First-principles data

TiO2:In,Ta (α-PbO2 type, 4 In_Ti + 4 Ta_Ti per 8 f.u.), lowest arrangement found, stress-free by DFT-LDA (remark: the same calculation in r2SCAN+rVV10 missed its lab check; these methods wrongly put other TiO2 phases below rutile; the α-PbO2-type cell's phonons weren't tested) -> relative energy (rutile = 0) -138.9 meV per formula unit
thermal ALD of RuAl on Al-terminated RuAl(100) from Ru(dmbd)(CO)3, then Al(CH3)3, then H2, doses: 10 Pa for 2 s then 100 Pa for 10 s then 100 Pa for 10 s, with 5 s purges, dmbd: 2,3-dimethylbutadiene by a mean-field microkinetic model on RPBE//rev-vdW-DF2 (worse than guessing on published processes) (remark: this model missed its lab check; growth from the precursor alone may be false; the model has no sink for the precursor's carbon, so any that stays limits growth; no growth of RuAl; that may be false, as this functional puts deposition too far uphill; not yet steady) -> net per-cycle Al growth at 300 °C 0.054 atoms/nm², net per-cycle Ru growth at 300 °C 0.00 atoms/nm²